Simulation summary

Formula & Symmetry & Method & Average volume per atom [Å^3/atom] \\
\hline
Ba2Ge2BN & P21/m, no. 11 & r²SCAN+rVV10 & 24.6 \\